First-principles data

Task: estimate the HSE06 (partly with r2SCAN force constants) + T-matrix and Boltzmann transport result for Hf on In's site in zinc-blende InAs (space group F-43m) (charge +1, no free-carrier scattering, 1e20 defects/cm³) (remark: the same calculation in r2SCAN missed its lab check on dopants that give free carriers; the defect's scattering is probably a little low).
Answer: relative reduction in κ_ph (300 K) 36 % and thermal resistivity increment ΔW (300 K) 21 m K/kW

Q: What does HSE06 on r2SCAN geometries give for a Ga atom (bonded to 4 O; 3.37 Å from the defect) at interstitial H (charge -1; as a hydroxyl; nearest metals Zn at 2.2 Å, Zn at 2.4 Å, Zn at 2.4 Å, Ga at 2.6 Å and In at 2.9 Å) in amorphous multicomponent oxide with In, Ga and Zn cations in a mole ratio of 1:1:4 (remark: such values missed their lab check; a learned potential made the glass; it may ionize in a larger cell; metals trap two of the electrons, and in HSE06 such forms are almost never as stable as charge +1)?
A: The ⁷¹Ga quadrupole coupling C_Q (eQV_zz/h) is 16.0 MHz.